Simulation summary

Task: estimate the r2SCAN+rVV10 result for an S atom (in C2H5S; bonded to C, and to 3 Y of the surface) of reacted EtSH (split into C2H5S (on Y) and H (on O)) on clean Y2O3(111) (bixbyite, space group Ia-3) (coverage 0.52 per nm²) (remark: other products may be lower).
Answer: bond length d(S-C) 1.83 Å, closest S–Y contact distance to the surface 2.90 Å, longest adsorbate–surface S–Y bond 3.04 Å and vertical distance above the highest heavy atom of the adsorbate-free surface 0.9 Å

Task: estimate the r2SCAN on r2SCAN+rVV10 geometries result for a Si atom (in H8NSi3; bonded to 3 H and N, and to Cu of the surface) of reacted trisilylamine (split into H8NSi3 (on Cu) and H (on Cu)) on bare Cu(100) (coverage 0.99 per nm²) (remark: other products may be lower).
Answer: ground-state partial charge on Si from Bader analysis 2.69 e, Bader charge on Si in the core-hole state, including the charge of the hole 1.76 e and change in adsorbate Bader electron population from the ground state to the core-hole state (overestimates electron transfer) 0.67

Q: What does rev-vdW-DF2 on r2SCAN+rVV10 geometries give for the reaction Nb-O + H2S → Nb-SH + H-O of one molecule with one Nb-O bond in amorphous Nb2O5 (lowest found in a search over such bonds) (remark: barely checked against measurements; a learned potential made the glass; probably about 0.2 eV too low, to judge by coupled cluster on molecules; the search is unsure in glasses with a metal; the molecule may have easier ways to react; the attacked bond doesn't fully break; a higher saddle may lie on the way)?
A: The saddle-point energy (isolated molecule + pristine glass taken as zero) is 0.03 eV.

Q: What does PBEsol + non-self-consistent spin-orbit coupling on rescaled r2SCAN geometries give for a free-standing (101) nanofilm (thickness 1.22 nm) of Al3Zr [I4/mmm] (D023 structure, 25 atomic layers, both faces Al-terminated and cut 0.49 Å above the next Al layer)?
A: The density of states at the Fermi level is 0.678 states/(eV atom).

Q: What does B2GP-PLYP-D3(BJ)//ωB97X-D3(BJ) give for the gas-phase dissociative electron attachment e⁻ + PdCp2 → PdCp + Cp⁻ (remark: not checked against measurements; a ground state's spin is unsure; a structure keeps a stray imaginary mode)?
A: The 0 K thermochemical threshold energy is 0.83 eV.

Q: What does r2SCAN-D4//ωB97X-D3(BJ) give for the precursor complex in the gas-phase ligand metathesis of NbH2Cl3 with AlH3 giving NbH3Cl2 and AlH2Cl (singlet) (remark: not checked against measurements)?
A: The 298 K enthalpy referenced to the isolated reactants is -143.8 kJ/mol.

Q: What does DFT-r2SCAN give for VN [Fm-3m] (in tension along [110], other stresses relaxed) (remark: in r2SCAN the structure is unstable, or nearly so, even before it's strained)?
A: The true tensile stress at 15% strain is 32.2 GPa, the true tensile stress at 17.5% strain is 37.8 GPa, the true tensile stress at 20% strain is 42.8 GPa, the true tensile stress at 22.5% strain is 46.9 GPa, the true tensile stress at 25% strain is 50.2 GPa and the true tensile stress at 27.5% strain is 52.7 GPa.

Q: What does r2SCAN+rVV10//rev-vdW-DF2 give for N2 adsorbed on Ru(0001) precovered with 0.6 cymene per nm² (1.59 nm² cell, cymene: p-cymene) (remark: the same calculation in rev-vdW-DF2 missed its lab check on clean surfaces; the clean surface's cell may differ in width)?
A: The adsorption energy difference from the bare surface (positive if weaker) is 0.00 eV.

Q: What does B3LYP-D4/C-PCM give for the aqueous cleavage of the Si-Si bond of Si(OH)3-SiF3 (a cluster model of silicon) by HF (3 further explicit waters, etchant at 1 mol/L, associative path) (remark: this method missed its lab check)?
A: The rise in G at 25 °C evaluated between the same two points as the ωB97M-V barrier is 41.1 kJ/mol.

Q: What does r2SCAN+rVV10 give for Zn and Si co-doped wurtzite Al0.67Sc0.33N (4.17% and 4.17% of cation sites, respectively) (stress-free, one quasi-random Al28Sc16Si2Zn2N48 cell, lowest unconstrained path found for polarization reversal in 48 formula units) (remark: not checked against measurements)?
A: The polarisation switching barrier is 68.0 meV per formula unit.

Task: estimate the rev-vdW-DF2 result for the sublimation of solid HgI2 to gaseous HgI2 (layered structure, space group I41/amd, 8 formula units per primitive cell) (remark: this method missed its lab check on differences between like compounds; this functional's sublimation energies depend on the pseudopotentials).
Answer: magnitude of the static lattice energy (vibrations neglected) 86.2 kJ/mol and enthalpy of sublimation at 298 K 82.6 kJ/mol

Q: What does DFT-HSE06 give for the P_{Si}–V_{Si} center in zinc-blende SiC (3C polytype, charge 0, spin 3/2, about Cs symmetry, nucleus: Si with 4 C at 1.84 to 1.90 Å, 1.84 Å from the atom with the most spin) (remark: the isotropic part lacks core polarization)?
A: The smallest-magnitude principal value of the ²⁹Si hyperfine tensor is 9.59 MHz, the ²⁹Si principal hyperfine coupling constant (intermediate in magnitude) is 9.97 MHz and the ²⁹Si principal hyperfine coupling constant of largest magnitude is 10.3 MHz.

Task: estimate the LAK on r2SCAN geometries result for an O atom (neighbours Ga at 1.91 Å (which has 4 O), In at 2.15 Å (4 O), In at 2.15 Å (6 O), Zn at 2.18 Å (5 O); 3.19 Å from the defect) at an O vacancy with one H 3.1 Å away (charge 0; as H on metal; the missing O was bonded to 2 In and 2 Ga; the metals nearest to the vacant site are Zn at 2.2 Å, In at 2.2 Å, In at 2.3 Å, In at 2.5 Å and Ga at 3.6 Å) in amorphous In-Ga-Zn oxide (In:Ga:Zn = 3:2:1) (remark: a learned potential made the glass; it may ionize in a larger cell; this form is never the stable one in HSE06).
Answer: Ns↑ − Ns↓ in the atom's PAW sphere 0.007 electrons and p-orbital spin population in the atom's PAW sphere 0.038 electrons

Q: What does r2SCAN ΔSCF on r2SCAN+rVV10 geometries give for an I atom (in I2Si; bonded to Si) of reacted SiI4 (split into I2Si (on Co and Si) and 2 × I (on Co and Si)) on clean Si-Co-Si trilayer-terminated CoSi2(111) (coverage 0.91 per nm²) (remark: its lab check passed, but had no case like this; other products may be lower)?
A: The binding energy of the I 3d5/2 photoemission line (zero at the Fermi level, calibrated using one measured line) is 619.74 eV.

Task: estimate the RPBE-D3(0) on r2SCAN+rVV10 geometries result for single Ar atom on free-standing 1H-MoSe2 (monolayer), O_Se substitutional defect on the upper face (remark: r2SCAN+rVV10 missed its lab check on the few such cases measured; bonds of the sheet break open; new bonds form within the sheet; assumes that the spin changes freely; partly strain, at r2SCAN+rVV10's lattice constant).
Answer: transition-state energy above the upper-side physisorption well for passing through the sheet 9.00 eV

Task: estimate the DD-RSH-CAM result for Mo on Ga's site in GaAlSb2 [P-4m2] (an ordered alloy) (remark: spin-orbit coupling matters here, and is left out; less sure for a partly filled d or f shell).
Answer: (0/1+) CTL above the VBM 0.44 eV, (0/1+) CTL below the CBM 0.72 eV, (1-/0) CTL above the VBM 0.84 eV and (1-/0) CTL below the CBM 0.32 eV

Q: What does PBEsol ΔSCF on r2SCAN+rVV10 geometries give for a C atom (bonded to 3 F and C; C-F 1.33 to 1.36 Å, C-C 1.53 Å) of intact adsorbed hexafluoroacetylacetone (enol) on clean GaAs(110) (coverage 0.74 per nm²) (remark: not checked against measurements; less sure, as electrons probably drifted into a level that the hole pulls down)?
A: The C 1s binding energy shift relative to gas-phase Hhfac (C bonded to 3 F and C, at 1.34, 1.34, 1.34 and 1.52 Å from its heavy neighbors) is -2.37 eV.

Q: What does r2SCAN+rVV10 give for the Mo/o-ZrO2/Mo stack in short circuit ((001)-oriented Pca2_1 film, (110)-oriented metal) (8 cation planes thick, bcc Mo strained to fit the film, abrupt single-domain model, polarization counted from cubic fluorite, with 1 O added for each outermost cation at its top interface, at the top electrode) (remark: this method missed its lab check; includes any change in the interface's bonding)?
A: The Φn(P away from electrode) − Φn(P toward electrode) is 0.28 eV and the λ_eff is 0.024 Å.

Task: estimate the PW6B95-D3(BJ)//ωB97X-D3(BJ) result for the vapor-phase ligand metathesis of SiF4 with GeH4 giving SiHF3 and GeH3F (remark: not checked against measurements).
Answer: ΔrH(298 K) 87.3 kJ/mol

Q: What does DD-PBE0 on HSE06 geometries give for the Te_{Si}–Te_{Si} center in diamond cubic Si [Fd-3m] (charge +1, spin 1/2, about C3v symmetry, nucleus: Si with 4 Si at 2.34 to 2.36 Å, 5.75 Å from the atom with the most spin, mean of 3 alike) (remark: probably depends on the cell's size)?
A: The atomic spin population (Voronoi partitioning) is 0.005 electrons.

Task: estimate the rev-vdW-DF2 result for an ordered monolayer of the thiol C6HF5S (R-SH → RS* + ½ H2, R = pentafluorophenyl) on Ni(111) (clean surface) (3.85 molecules per nm², 2 per cell) (remark: this kind of calculation missed its lab check; such changes were mostly too negative).
Answer: Φ_coated − Φ_uncoated -0.09 eV

Q: What does r2SCAN molecular dynamics give for the recoil ejection of Si from the surface of bare NiSi(010), in the setting Pnma, whose b is the shortest axis (kick 25° from the outward normal at a random open azimuth to the Si atom, which has 4 Si-Ni and 1 Si-Si bonds to the surface and lies 0.01 Å below the highest atom, 1.13 nm² cell at 0 K) (remark: not checked against measurements; a weaker kick sends it skimming sideways, and might free it in the end)?
A: The critical recoil energy is 8.69 eV and the recoil-threshold to frozen-atom-removal energy ratio is 1.41.

Q: What does PW6B95-D3(BJ)//ωB97X-D3(BJ) give for the gas-phase oxidative addition NbHCp2 + NH3 → NbH2(NH2)Cp2 (remark: the same calculation in ωB97M-V missed its lab check on activation energies)?
A: The ΔH‡(298 K) relative to separated reactants on the triplet surface is 188.1 kJ/mol.

Q: What does r2SCAN+rVV10 give for the band of the symmetric C-O stretch of O bonded to C and Hf (mixed with the C-C stretch of C bonded to C and two O; one mode per cell) at the reacting site after the step OH* + CF3COOH → O2CCF3* + H2O on hydroxylated m-HfO2(-111) with 2.3 terminal and 2.3 bridging OH groups per nm² (1.3 nm² cell) (remark: such values missed their lab check in r2SCAN+rVV10; the product may have lower forms)?
A: The harmonic vibrational wavenumber ν̃ is 1462 cm⁻¹ and the harmonic wavenumber with deuterium substituted for hydrogen is 1462 cm⁻¹.

Task: estimate the DD-PBE0 on HSE06 geometries result for Os on Al's site in alpha-Al2O3 [R-3c] (charge +2, spin 3/2, about C3 symmetry, nucleus: Os with 6 O at 1.91 to 1.96 Å, part of the defect and with the most spin) (remark: transition-metal guests' couplings missed their lab check; the orbital term is left out, and may be large; the isotropic part lacks core polarization).
Answer: dipolar hyperfine coupling constant T of ¹⁸⁹Os (A∥ = A_iso + 2T) 0.80 MHz

Q: What does ωB97X-D3(BJ) give for gaseous PdMe2(PMe3)⁻ (doublet, anion of: dimethyl(trimethylphosphine)palladium)?
A: The zero-point energy is 4.988 eV.

Task: estimate the DFT-HSE06 result for the point defect Li_{Al} in rhombohedral perovskite LaAlO3 (with the pure elements as reservoirs) (remark: not checked against measurements).
Answer: formation energy ΔEf with the Fermi level at the center of the bandgap 3.82 eV, defect charge state q (EF at midgap) -2 e, formation energy at the VBM for charge state +2 6.88 eV, formation energy at the VBM for charge state 0 7.80 eV and formation energy at the VBM for charge state -2 9.30 eV

Task: estimate the DFT-r2SCAN result for the B_{Si}–V_{Si} center in zinc-blende SiGe (an ordered alloy, net spin 0 μB at charge +1 and 1 μB at charge 0) (remark: the same atoms are lower as another defect; one charge would lose its carrier to a band; such barriers missed their lab check, and real ones can be far lower).
Answer: classical activation energy for hole capture at charge 0, from the CC diagram 0.03 eV and nonradiative hole capture barrier in the Marcus approximation, charge state 0 before capture 0.03 eV

Q: What does transition-state theory on r2SCAN+rVV10 give for the reaction SiH4(g) → SiH3* + H* (dissociative adsorption) at two atoms of one trimer (bare As and bare As) on (2×2) reconstruction of clean InAs(111)B (1.92 nm² cell) (remark: this method missed its lab check on barriers)?
A: The lg(r/s⁻¹) per free surface site, gas → TS, 1 Torr, 400 °C is -9.1, the lg(r/s⁻¹) per free surface site, gas → TS, 1 Torr, 550 °C is -6.8, the lg(r/s⁻¹) per free surface site, gas → TS, 1 Torr, 700 °C is -5.2, the log10 of the rate constant in s⁻¹ from the adsorbed state at 400 °C is -2.2 and the log10 of the rate constant in s⁻¹ from the adsorbed state at 550 °C is 0.4.

Task: estimate the RPBE//rev-vdW-DF2 result for the reaction SiH3CH3* → SiH2CH3* + H* on Si-terminated tetragonal MoSi2(112) precovered with 5.6 I per nm² (1.24 nm² cell) (remark: not checked against measurements; the surface itself rearranges; the layer rearranges into a higher form than its reference, and a lower one may exist; the search may have missed a lower arrangement of the layer).
Answer: reaction energy relative to isolated adsorbed species, without coadsorbate interactions 0.91 eV

Task: estimate the r2SCAN+rVV10 result for the band of the bend of CH bonded to two C and Co (mixed with the skeletal bend at CH bonded to two C and Co; the 6th highest in wavenumber of 6 such; 5 modes per cell) at the reacting site after the step CoCp(CO)2 → Co(C5H5)(CO)* + CO* on bare (111)-oriented Rh (1.0 nm² cell) (remark: such values missed their lab check in r2SCAN+rVV10; the product may have lower forms).
Answer: intensity-weighted band centre (harmonic) 847 cm⁻¹ and harmonic wavenumber with deuterium substituted for hydrogen 672 cm⁻¹

Q: What does r2SCAN ΔSCF on r2SCAN+rVV10 geometries give for a Cl atom (bonded to Al) of intact adsorbed AlCl3 on clean GaN(10-10) (coverage 1.01 per nm²) (remark: not checked against measurements; at best metastable, as a reacted form is lower)?
A: The Cl 2p3/2 binding energy minus that of Cl bonded to Al in gaseous AlCl3 is -2.34 eV, the initial-state contribution to the Cl 2p3/2 core-level shift relative to Cl bonded to Al in gas-phase AlCl3 is -0.67 eV and the Cl 2p3/2 core-level shift minus its initial-state part, relative to Cl bonded to Al in gas-phase AlCl3 is -1.67 eV.